DFT-r2SCAN predicts that lithium orthoantimonate (Li₃SbO₄) in I4̄3m, No. 217 has an electronic permittivity by r2SCAN of 3.35.

DFT-HSE06 gives Zn₂SnS₄ in I4̄2m, No. 121 a calculated band gap of 2.89 eV.

r2SCAN+U gives Tb₂NiMnO₆ in P2₁/c, No. 14 (remark: 4f moments left out) a net moment of 0.50 μB per atom.

Meep, on r2SCAN with the gap of HSE06 gives K₄ZnAs₂ in R3̄m, No. 166 a wire-grid extinction ratio at 193 nm of 13.0 dB and a wire-grid transmittance at 193 nm of 24 %.

DFT-r2SCAN predicts that the (1 0 1̄) surface of Hf₅NbC₆ in C2/m, No. 12 has a work function of 3.76 eV.

r2SCAN+U gives Li₄Co₃Sn₃Nb₂O₁₆ in Cm, No. 8 a largest atomic moment of 2.58 μB, a magnetisation of 0.00 T and a lead of parallel spins over the best other order of -8 meV per magnetic atom.

DFT-r2SCAN predicts that Sr₂Pd₂Cd in Immm, No. 71 has a net moment of 0.00 μB per atom.

r2SCAN+rVV10 gives MgBeGe₂As₄ in I4̄, No. 82 a lattice thermal conductivity in its best direction at 300 K by the Boltzmann equation in r2SCAN of 24.33 W/(m K).

DFT-r2SCAN predicts that ScCr(BO₃)₂ in R3̄, No. 148 has a calculated band gap of 2.73 eV.

DFT-r2SCAN gives the (1 3 1) surface of Sr₂Ag₅Cd₅ in Cmmm, No. 65 a surface energy of 0.78 J/m².

DFT-r2SCAN predicts that KInTe₂ in I4/mcm, No. 140 has a lattice thermal conductivity along a at 300 K by the Boltzmann equation in r2SCAN of 0.75 W/(m K), a lattice thermal conductivity along b at 300 K by the Boltzmann equation in r2SCAN of 0.75 W/(m K), a lattice thermal conductivity along c at 300 K by the Boltzmann equation in r2SCAN of 2.60 W/(m K), a free path beyond which half of the heat is carried at 300 K by the Boltzmann equation in r2SCAN of 16.1 nm, a mean lattice thermal conductivity with one isotope of each element at 300 K by the Boltzmann equation in r2SCAN of 1.38 W/(m K) and a share of the heat-carrying phonons' scattering that is by four-phonon collisions at 300 K by the Boltzmann equation in r2SCAN of 16.3 %.

DFT-r2SCAN predicts that CdIn₅S₈ in F4̄3m, No. 216 has a volume of 23.6 Å³ per atom.

r2SCAN+rVV10 gives AgIn3As2Se2 in P-4m2 (remark: without scattering by electrons) a lattice thermal conductivity along a at 300 K by the Boltzmann equation in r2SCAN of 2.10 W/(m K), a lattice thermal conductivity along b at 300 K by the Boltzmann equation in r2SCAN of 2.10 W/(m K), a lattice thermal conductivity along c at 300 K by the Boltzmann equation in r2SCAN of 0.77 W/(m K), a mean lattice thermal conductivity with one isotope of each element at 300 K by the Boltzmann equation in r2SCAN of 1.66 W/(m K) and a lattice thermal conductivity in its best direction at 300 K by the Boltzmann equation in r2SCAN of 2.10 W/(m K).

DFT-r2SCAN predicts that BaPt5Ge2 in Immm has a volume of 18.4 Å³ per atom.

Boltzmann equation in the hybrid HSE06 gives ZnBe3Te4 in I-42m (temperature: 300) a mean lattice thermal conductivity at 300 K by the Boltzmann equation in HSE06 of 22.83 W/(m K), a lattice thermal conductivity in HSE06 at 300 K in the worst direction of 21.43 W/(m K), a ratio of the best direction's lattice thermal conductivity to the worst's at 300 K by the Boltzmann equation in HSE06 of 1.10, a mean width of the phonons, as a share of their frequency, at 300 K by the Boltzmann equation in HSE06 of 0.41 % and a share of the lattice thermal conductivity that is tunnelling between modes at 300 K by the Boltzmann equation in HSE06 of 0.36 %.

DFT-HSE06 gives Er₇IrI₁₂ in R3̄, No. 148 (remark: 4f moments left out) a net moment of 0.00 μB per atom.

DFT-HSE06 predicts that HfTe₄ in P4/mcc, No. 124 (temperature: 800) (remark: without scattering by electrons; metallic, and in good metals electrons carry most of the heat; the lattice part leaves out scattering by electrons, so may be too high) has a lattice thermal conductivity in its best direction at 800 K by the Boltzmann equation in HSE06 of 1.79 W/(m K), a mean lattice thermal conductivity with one isotope of each element at 800 K by the Boltzmann equation in HSE06 of 1.32 W/(m K), a lattice thermal conductivity along a at 800 K by the Boltzmann equation in HSE06 of 1.08 W/(m K), a lattice thermal conductivity along b at 800 K by the Boltzmann equation in HSE06 of 1.08 W/(m K) and a lattice thermal conductivity along c at 800 K by the Boltzmann equation in HSE06 of 1.79 W/(m K).

DFT-r2SCAN predicts that the (101̄3) surface of K₃I₂Br in P3̄m1, No. 164 has a surface energy of 0.17 J/m².

DFT-r2SCAN gives GdCrB4 in Pbam a density of 6.98 g/cm³, an energy above competing phases of -90 meV/atom, a cohesive energy of 6.03 eV/atom and a states at Fermi level of 0.05 per eV per atom.

DFT-r2SCAN gives Fe₇Si in Fm3̄m, No. 225 an energy of formation of -0.04 eV per atom.

DFT-r2SCAN gives MgZn₉Al₂ in I4₁/amd, No. 141 a density of 5.82 g/cm³, an energy above competing phases of 85 meV/atom, a cohesive energy of 1.80 eV/atom and a states at Fermi level of 0.28 per eV per atom.

Boltzmann equation in the hybrid HSE06 gives YSc₂N₃ in P3̄m1, No. 164 a share of the lattice thermal conductivity that is tunnelling between modes at 300 K by the Boltzmann equation in HSE06 of 2.70 %, a ratio of the best direction's lattice thermal conductivity to the worst's at 300 K by the Boltzmann equation in HSE06 of 1.11, a lattice thermal conductivity in its worst direction at 300 K by the Boltzmann equation in HSE06 of 15.05 W/(m K), a mean width of the phonons, as a share of their frequency, at 300 K by the Boltzmann equation in HSE06 of 1.68 %, a mean lattice thermal conductivity at 300 K by the Boltzmann equation in HSE06 of 16.19 W/(m K) and a mean lattice thermal conductivity in HSE06 at 300 K in grains of 50 nm of 9 W/(m K).

the spin-polarised Bethe-Salpeter equation (on G0W0's levels from HSE06) predicts that nickel metavanadate (NiV₂O₆) in C2/c, No. 15 has an energy of the lowest d-d exciton by the Bethe-Salpeter equation of 0.76 eV.

DFT-r2SCAN predicts that TaAu₃ in I4/mmm, No. 139 has a net moment of 0.00 μB per atom.